First-principles data

compound, case, functional, remark, initial-state Zn 1s binding energy relative to the average for zinc in the defect-free film [eV], "initial-state contribution to the Zn 1s binding energy shift, referenced to the same atom with no defect present [eV]"
a-InGaZnO4 (cooling rate 270 K/ps), "Zn atom (bonded to 4 O; 3.80 Å from the defect) at interstitial H (charge -1; as H on metal; nearest metals In at 1.8 Å, Zn at 2.1 Å, In at 2.8 Å, Ga at 3.1 Å and Zn at 3.3 Å)", r²SCAN, "not checked against measurements; a learned potential made the glass; usually not the lowest form at this charge; includes a lasting rearrangement of the glass; without the cell's charged background, about 0.2 eV higher per unit of positive charge; with the core hole its sign may differ", -0.27, -0.05